Simulation summary

gaseous MoCl5(NHMe2), name: pentachloro(dimethylamine)molybdenum by ωB97M-V without VV10//ωB97X-D3(BJ) → dipole moment 3.79 D
nitrogen–scandium neutral-atom pair in isolation, lowest electronic state found, classical scattering by the repulsive part of the potential, by centre-of-mass energy by scalar-relativistic MP2 (remark: not checked against measurements; less sure, as one determinant describes the pair poorly; the basis may hold a barely bound electron too tightly) → σm at 300 eV 1.17 Å², σm at 1000 eV 0.520 Å², σm at 3000 eV 0.207 Å²